Compound, System, Theory, Adsorption-induced deformation energy of the surface [eV], Adsorbate preparation energy [eV], E_int between the deformed adsorbate and surface [eV], "ΔEc,nl on adsorption (nonlocal dispersion term) [eV]"
TiCp(OMe)3 adsorbed on α-cristobalite SiO2(101) with 4.9 single silanols per nm², "molecular adsorbate, areal density 0.61 nm⁻²", r2SCAN+rVV10, 0.38, 0.14, -1.77, -0.45